Computed values

compound	space group	case	theory	remark	result
Sn3SeTe2	P-3m1, #164	Cl-for-Se substitution, 1 in every 4 substituted	DFT (PBEsol)	doubtful	ΔE_sub 0.16 eV
CuMg4O5(110)	I4/mmm, #139	6.3 Å thick film	HSEsol	-	total magnetic moment per atom 0.10 μB per atom
AlCo2Mn	-	(110) thin film, film thickness ~10 Å	HSE06 hybrid DFT	-	calculated band gap Eg 0.00 eV
AgPt2Mo(110)	P4/mmm, #123	7.9 Å thick film	DFT (PBEsol)	-	work function Φ 4.92 eV
Li2FrAs(010)	Pmmn, #59	14.1 Å thick film	TM	-	CBM depth below vacuum 2.10 eV
Sn2In3AgS8	R3m, #160	Br-for-S substitution (next to 1 Ag, 2 In and 1 Sn), 1 in every 16 substituted	r2SCAN+rVV10	doubtful: the average over energy may be far from the value at the Fermi level itself, and can even change the other way	density of electronic states g(E) within roughly 0.4 eV on either side of the Fermi level 0.068 states/eV per atom
TaSi2C3	Cm	Sc substituting for Ta (site 2 of 2), 1 in 6	OFR2	-	density of electronic states g(E) within roughly 0.4 eV on either side of the Fermi level 0.215 states/eV per atom
InTiZr2	P4/mmm, #123	Ta-for-Zr substitution, 1 in every 16 substituted	DFT-LDA	-	density of electronic states g(E) within roughly 0.4 eV on either side of the Fermi level 1.168 states/eV per atom